Computed values

Mn₃SbO₆ (space group P1) by r2SCAN+U → formation enthalpy -1.93 eV/atom
Ba₂PdO₂Cl₂ (space group I4/mmm) by DFT (PBE) → formation enthalpy -2.00 eV/atom
CsCuF₄ (space group I4/mcm) by DFT (r2SCAN) → formation enthalpy -2.14 eV/atom
Ba₂NdBiO₆ (space group P2₁/c) by DFT (r2SCAN) → formation enthalpy -2.59 eV/atom
Sc3Si (space group Cmcm) by DFT (PBE) → formation enthalpy -0.45 eV/atom
NaScV₃O₅ (space group Pmc2₁) by r2SCAN+U → formation enthalpy -2.52 eV/atom
AgMnF₆ (space group P1̄) by DFT (PBE) → formation enthalpy -1.89 eV/atom
tungsten telluride (WTe₂) (space group C2/m) by r2SCAN+rVV10 → formation enthalpy -0.11 eV/atom [measured: WTe2 (Pmn21): formation enthalpy = -38 kJ/mol (single crystal, 298.15 K, fluorine combustion calorimetry)]
AgBi2AuSe4 (space group C2/c) by r2SCAN+rVV10 → formation enthalpy -0.28 eV/atom
AcZn₂Si₂ (space group I4/mmm) by r2SCAN+rVV10 → formation enthalpy -0.42 eV/atom
erbium ferroborate (ErFe₃(BO₃)₄) (space group R32) by DFT (PBE) → formation enthalpy -2.09 eV/atom
CaBe₂O₃ (space group Cmc2₁) by hybrid DFT (HSE06) → formation enthalpy -2.87 eV/atom
UTa₂NbC₄ (space group R3̄m) by DFT (r2SCAN) → formation enthalpy -0.64 eV/atom
GdPd₆Bi (space group Fm3̄m) by DFT (r2SCAN) → formation enthalpy -0.52 eV/atom
BaNiC₂ (space group Amm2) by r2SCAN+rVV10 → formation enthalpy -0.12 eV/atom
elemental silicon (Si) by r2SCAN+rVV10 → formation enthalpy 0.00 eV/atom